Computed values

At the DFT-PBEsol level, In3La(111) surface (Pm-3m) (8.2 Å film) shows a vacuum work function of 3.56 eV.